We ran DFT-PBEsol on Mn3 N1 Pt1 in P-4m2 and found that its E<sub>form</sub> is -0.45 eV/atom.